First-principles data

InRhTiO5 (Cc)
functional: r²SCAN
cell volume per atom: 10.9 Å3/atom

CaSmCoRuSi2 (P4/nmm)
functional: r²SCAN
cell volume per atom: 19.1 Å3/atom

PtGa2SiS6 (P-1)
functional: HSE06+D3
cell volume per atom: 20.2 Å3/atom

Ti3Mn4Al (P4/mmm)
functional: r²SCAN
cell volume per atom: 14.1 Å3/atom

Ba3Ni3As4 (C2/m)
functional: r²SCAN
cell volume per atom: 24.7 Å3/atom

Fe7(BF4)2F19 (R-3)
functional: r2SCAN+U
cell volume per atom: 12.6 Å3/atom

WNi3Cu2 (Pmc21)
functional: r²SCAN
cell volume per atom: 11.6 Å3/atom

Fe3Sn6Sb (C2/m)
functional: r²SCAN
cell volume per atom: 21.0 Å3/atom